{"compound": "NdY3S6", "space_group": "P2_1/m, #11", "method": "HSE06", "remark": "4f levels left out", "calculated least direct gap [eV]": 1.40, "calculated band gap with spin-orbit coupling [eV]": 1.39}
{"compound": "lead(II) oxide", "space_group": "I4_1/a, #88", "method": "HSE06", "net magnetic moment [μB/atom]": 0.00}
{"compound": "Ta4Co3Au2", "space_group": "I4/mmm", "system": "(001) surface", "method": "r²SCAN", "adsorption energy of F by r2SCAN [eV]": -2.21}
{"compound": "La6InHf10Se6S20", "space_group": "C2/m", "method": "r²SCAN", "formation energy [eV/atom]": -1.96}
{"compound": "Y2Sc2SnSiO", "space_group": "P4/nmm", "system": "(001) surface", "method": "RPBE", "adsorption energy of N by RPBE [eV]": -0.12}
{"compound": "Na2PbS2", "space_group": "C2/c, #15", "method": "r²SCAN", "electronic permittivity by r2SCAN": 5.23}
{"compound": "GdSb17As6TeS35", "space_group": "P1, #1", "method": "r2SCAN+rVV10", "density [g/cm³]": 4.46, "energy above competing phases [meV/atom]": 21, "cohesive energy [eV/atom]": 3.35}
{"compound": "Na12Nb4O15(O2)", "space_group": "P1", "method": "HSE06", "volume [Å³/atom]": 12.2}
{"compound": "Sr2Mn2O4Se", "space_group": "Pnma, #62", "method": "r²SCAN", "largest atomic moment [μB]": 3.10, "magnetisation [T]": 0.00, "lead of parallel spins over the best other order [meV per magnetic atom]": -107}
{"compound": "CuGa2O2(PO4)", "space_group": "C2", "method": "HSE06", "calculated band gap [eV]": 3.34}
{"compound": "Sr2MgWO6", "space_group": "I4/m", "method": "r²SCAN", "volume [Å³/atom]": 12.3}
{"compound": "Ti2ZnO (10-12) surface", "space_group": "P6_3/mmc, #194", "method": "r²SCAN", "work function [eV]": 3.50}
{"compound": "Cu9O10 (-121) surface", "space_group": "P-1, #2", "method": "r2SCAN+U+rVV10", "surface energy [J/m2]": 1.17}
{"compound": "Ti2TaB6 (10-11) surface", "space_group": "P6/mmm, #191", "method": "r²SCAN", "surface energy [J/m2]": 3.23}
{"compound": "In2SnBi (113) surface", "space_group": "P4mm, #99", "method": "r2SCAN+rVV10", "surface energy [J/m2]": 0.43}
{"compound": "Ir3Ga", "space_group": "P6_3/mmc, #194", "method": "r²SCAN", "calculated band gap [eV]": 0.00}
{"compound": "W2MoN3", "space_group": "P4mm, #99", "method": "r²SCAN", "net magnetic moment [μB/atom]": 0.00}
{"compound": "Ni2GeO4", "space_group": "Fd-3m", "system": "(100) surface", "method": "HSE06, as a correction to r2SCAN+U+rVV10", "remark": "about 0.9 eV less on a face of like energy", "ionisation energy by HSE06 [eV]": 8.23, "electron affinity by HSE06 at the most stable face [eV]": 4.30}
{"compound": "Co5Si (113) surface", "space_group": "P4/mmm, #123", "method": "r²SCAN", "surface energy [J/m2]": 1.99}
{"compound": "Sc6Ge5Se18", "space_group": "P-3m1, #164", "method": "r2SCAN+rVV10", "formation energy [eV/atom]": -1.05}
{"compound": "Ce3C2N", "space_group": "P-3m1, #164", "method": "r²SCAN", "calculated band gap [eV]": 0.00}
{"compound": "BaLa2O4", "space_group": "Pnma", "method": "r2SCAN+rVV10", "volume [Å³/atom]": 17.6}
{"compound": "MnGa14SiAs16", "space_group": "Cm, #8", "method": "r²SCAN", "shear modulus [GPa]": 45, "Young's modulus [GPa]": 111}
{"compound": "BeWO4N4", "space_group": "Cm, #8", "method": "r2SCAN+rVV10", "calculated band gap [eV]": 5.07}
{"compound": "Ca4GeTe2 (001) surface", "space_group": "I-42d, #122", "method": "r2SCAN+rVV10", "surface energy [J/m2]": 0.72}
{"compound": "Cs3AuI2", "space_group": "Amm2, #38", "method": "r2SCAN+rVV10, without spin-orbit coupling, averaged at 300 K, over all directions", "mean hole mass [mₑ]": 2.15}
{"compound": "V14SiCH3Se28", "space_group": "P3", "method": "r2SCAN+rVV10", "density [g/cm³]": 4.67, "energy above competing phases [meV/atom]": 55, "cohesive energy [eV/atom]": 4.26, "states at Fermi level [per eV per atom]": 0.22}
{"compound": "TiS2", "space_group": "Pnma", "method": "r2SCAN+rVV10", "calculated band gap [eV]": 0.16, "expt.": "TiS2 (C6 (CdI2 type), P-3m1): optical gap 0.7 eV (298 K, near-stoichiometric, slightly Ti-rich)"}
{"compound": "Li2MgSnSe4", "space_group": "P2/m, #10", "method": "r2SCAN+rVV10", "density [g/cm³]": 4.75, "energy above competing phases [meV/atom]": 27, "cohesive energy [eV/atom]": 3.48, "expt.": "Li2MgSnSe4 (orthorhombic): density 3.867 g/cm³ (calculated from X-ray cell)"}
{"compound": "HfPt3", "space_group": "R-3m, #166", "method": "r²SCAN", "net magnetic moment [μB/atom]": 0.00}
{"compound": "YMoN2", "space_group": "Pnma, #62", "system": "neutral nitrogen vacancy defect", "method": "r²SCAN", "change of the net moment by a vacancy [μB]": 0.00}
{"compound": "lanthanum cuprate (001) surface", "space_group": "Cmce, #64", "method": "r2SCAN+U+rVV10", "surface energy [J/m2]": 1.22}